Computed values

An O atom (bonded to 2 In, 1 Ga and 1 Zn; 2.66 Å from the defect) at an O vacancy (charge +2; the missing O was bonded to 3 In and 1 Ga; nearest metals In at 2.0 Å, Ga at 2.2 Å, In at 2.4 Å, In at 2.8 Å and Zn at 3.5 Å) in low-density a-InGaZnO4 model with ρ = 4.75 g·cm⁻³ was studied in LAK on r2SCAN geometries (remark: such values missed their lab check; a learned potential made the glass), where its quadrupole coupling C_Q of ¹⁷O equals -1.61 MHz.
Within r2SCAN+rVV10, trichloro(propyl)silane adsorbed on model SiOCH: methylated a-SiO2, 2.8 Si-CH3 nm⁻², 1.4 OH nm⁻² (1.45 nm² supercell) (remark: not checked against measurements; one patch of a glass that a learned potential made; the slab may have a lower form) is found to have a molecular adsorption energy (negative if bound) of -0.64 eV.
Within r2SCAN+rVV10, butanoic acid adsorbed on Ru (0001), bare (1.01 nm² supercell) is found to have a change in the cell's dipole moment on adsorption (positive if its positive end points outward) of 0.58 e Å, a change in work function on adsorption of -1.04 eV, a zero-point correction to the adsorption energy of -0.01 eV and a harmonic entropy of adsorption (250 °C, 1 bar) of -175 J/(mol K).